DFT results

Cs2RhO3 (space group Cmcm) by r2SCAN+rVV10 -> DOS effective mass md* of the conduction band 27 m₀, NC (300 K) 3.5e+21 per cm³, CB1–CB2 separation within the CBM spin channel 0.45 eV, hole effective mass 28 m₀, hole density-of-states effective mass 16 m₀, NV (300 K) 1.6e+21 per cm³
Tl3HfF7 (space group R3m) by r²SCAN -> stiffness coefficient c11 52.4 GPa, stiffness coefficient c12 24.0 GPa, stiffness coefficient c13 18.8 GPa, stiffness coefficient c33 60.4 GPa, stiffness coefficient c44 4.9 GPa, stiffness coefficient c14 2.7 GPa
LaAc2ThBi4 (space group P2/m) by r2SCAN+rVV10 -> average interband dielectric loss factor ε″ over the 800–2500 nm band 2.1
Ba2Au4In2Al (space group I4/mmm) by r²SCAN -> Ba 5p orbital occupancy per atom 6.0, Ba 5p-band center vs. EF (occupied states) -13.94 eV, Au 5d orbital occupancy per atom 9.7, Au 5d-band center vs. EF (occupied states) -4.70 eV, In 5s orbital occupancy per atom 1.5, In 5s-band center vs. EF (occupied states) -5.28 eV